DFT results

| Compound | Space group | Functional | Result |
|---|---|---|---|
| rhombohedral Mg₃Rh₂Sn₂ intermetallic | R-3m, No. 166 | r2SCAN | electric field gradient V_zz at Rh 3.28 ×10²¹ V/m²; EFG asymmetry (Rh) 0.00; electric field gradient V_zz at Sn 20.4 ×10²¹ V/m²; EFG asymmetry (Sn) 0.00 |
| antiperovskite Ti₃InC | - | r2SCAN | electric field gradient V_zz at Ti -11.4 ×10²¹ V/m²; EFG asymmetry (Ti) 0.00; unsigned quadrupole coupling constant (QCC) of Ti 68.3 MHz; highest Ti NQR frequency 14.6 MHz; electric field gradient V_zz at In 0.00 ×10²¹ V/m²; electric field gradient V_zz at C 0.00 ×10²¹ V/m² |